Computed values

Within HSE06 on r2SCAN geometries, a primary knock-on gallium atom in GaN (space group P63mc, hexagonal) (one trajectory in a 192-atom wurtzite supercell at 0 K, primary knock-on atom bound to 4 N and given 42.8 eV of kinetic energy, impulse approx. 3° from [0001] and 3° from aiming at a bonded neighbour, launch line offset 0.1 Å from the N atom 1.9 Å ahead) (remark: not checked against measurements) is found to have a maximum potential energy along the trajectory relative to the perfect crystal of 33.79 eV.
Within PBEsol on r2SCAN geometries, a primary knock-on boron atom in BN (space group F-43m, cubic) (struck atom bonded to 4 N, 97.2 eV transferred, single event, 184 atoms per cell, 0 K, initial momentum along [-1 0.15 0.55], 46° off the direction to a bonded atom, N lying 2.9 Å downrange at a lateral offset of 0.7 Å) (remark: not checked against measurements) is found to have a maximum potential energy along the trajectory relative to the perfect crystal of 77.11 eV.
A primary knock-on oxygen atom in ZnGaInO4 (layered Ga/Zn-ordered phase, axes b < a < c, first shell 3 In and 1 Zn, N = 182, 0 K, initial velocity ~3° off [-100], 30° from the nearest neighbour bond, In atom 1.9 Å along the track at 1.1 Å impact parameter, one trajectory, recoil energy 17.2 eV) was studied in HSE06 on r2SCAN geometries (remark: not checked against measurements; may be off, as a trajectory didn't conserve energy well; may depend on the k-points and the cell's size), where its maximum potential energy along the trajectory relative to the perfect crystal equals 14.21 eV.
Within RPBE on r2SCAN geometries, a primary knock-on silicon atom in SiC (space group P63mc, hexagonal) (4H polytype, single trajectory of a 61.6 eV PKA on one of the inequivalent sites, coordinated by 4 C, 192-atom supercell at 0 K, recoil direction about 3° from [0001] and 3° from the direction to a bonded neighbor, impact parameter 0.1 Å with the C atom 1.9 Å ahead) (remark: not checked against measurements) is found to have a maximum potential energy along the trajectory relative to the perfect crystal of 44.22 eV.
A primary knock-on gallium atom in GaSb (space group F-43m, cubic) (one simulation of a primary knock-on atom with 4 bonds to antimony, 0 K cell of 144 atoms, launched with 14.3 eV roughly 3° off [111] and 3° from head-on toward a bonded neighbor, launch line passing 0.1 Å from the antimony atom 2.6 Å ahead) was studied in DFT-r2SCAN (remark: not checked against measurements; the pseudopotentials are a few % off in the closest collision), where its maximum potential energy along the trajectory relative to the perfect crystal equals 12.61 eV.
A primary knock-on antimony atom in AlSb (space group F-43m, cubic) (struck atom bonded to 4 Al, 14.3 eV transferred, single event, 144 atoms per cell, 0 K, initial momentum along [0.32 -0.48 1], 26° off the direction to a bonded atom, Al lying 2.4 Å downrange at a lateral offset of 1.2 Å) was studied in PBEsol on r2SCAN geometries (remark: not checked against measurements), where its maximum potential energy along the trajectory relative to the perfect crystal equals 9.65 eV.
Within DFT-r2SCAN, a primary knock-on arsenic atom in ordered In0.5Ga0.5As (CuAu-type ordered zinc blende, 2 Ga + 2 In nearest neighbours, 144-atom supercell, 0 K, PKA along [-1 0.89 0.53], 12° from the nearest bond, impact parameter 0.5 Å to the Ga atom 2.4 Å ahead along the path, single trajectory at E_PKA = 10.9 eV) (remark: not checked against measurements) is found to have a maximum potential energy along the trajectory relative to the perfect crystal of 8.42 eV.
Within PBEsol on r2SCAN geometries, a recoiling Te atom in Sb2Te3 (tetradymite structure, bonded to 3 Sb, 140-atom cell at 0 K, at r2SCAN+rVV10's lattice, kicked about 3° off the line of one of its bonds, towards that neighbour, 3° from pointing at a bonded neighbour, 53° from the c axis, on a line that passes 0.2 Å from the Sb atom 3.0 Å ahead, one trajectory after a recoil of 35.7 eV) (remark: not checked against measurements) is found to have a maximum potential energy along the trajectory relative to the perfect crystal of 18.18 eV.